First-principles data

| compound | space group | system | functional | remark | result |
|---|---|---|---|---|---|
| Al3BO6 | Pnma | - | r2SCAN meta-GGA | - | incompressibility 230 GPa |
| Dy(CN2)F | Cmcm | B on C's site | r²SCAN, against HSE06's band edges | 4f levels left out | acceptor energy level EA measured from the top of the valence band 0.87 eV; deepest defect level measured from the nearest band edge 0.87 eV |
| NaBeN(001) slab | P4/nmm | - | r2SCAN meta-GGA | - | surface energy per unit area 0.09 J m⁻² |
| ScTi2Ru4Bi | I4/mmm | - | GGA-PBEsol | - | D_calc 10.15 g/cm³; energy relative to competing phases 134 meV per atom; DOS(EF) 0.12 per eV per atom |
| Hf₂Nb₂C₃As | P6₃/mmc | - | GGA-PBEsol | - | magnetic moment 0.00 Bohr magnetons per atom |
| Ho2Mn2O7 | Fd-3m | - | r²SCAN+U | 4f levels left out | computed Eg 1.71 eV |
| KTa₁₄Si₁₄N₃₅ | P6̄ | - | r²SCAN+rVV10 | - | formation energy -1.30 eV/atom |
| Fr₃SbTe₃ | C2/c | - | HSE06 hybrid DFT | - | computed smallest direct gap 1.74 eV |
| AcCoSi(110) slab | P2₁3 | no spin | r2SCAN meta-GGA | - | E_vac − EF 2.54 eV |
| CaHf₈Sn₇S₂₄ | Pm | - | r²SCAN+rVV10 | - | computed Eg 1.26 eV |
| GeAs₂O₇ | P1̄ | - | r²SCAN+rVV10, averaged at 300 K | - | average hole effective mass 8.21 m0 |
| Ca₂Ag₂InV₃O₁₂ | Cc | - | r2SCAN meta-GGA | - | modulus of elasticity in shear 23 GPa; Young's modulus (Y) 63 GPa |
| Lu₃Nb₂WO₁₂ | P1̄ | - | r2SCAN meta-GGA | - | cell volume per atom 12.2 Å^3/atom |
| Cs2MgCd2Te4 | Ibam | - | HSE06 hybrid DFT | - | computed smallest direct gap 2.79 eV; computed energy gap including spin-orbit interaction 2.53 eV |
| gallium(III) telluride | P6₁ | - | r²SCAN+rVV10 | - | cell volume per atom 31.3 Å^3/atom |
| CuZnPS₄(301) slab | I4̄ | - | r2SCAN meta-GGA | - | surface energy per unit area 0.35 J m⁻² |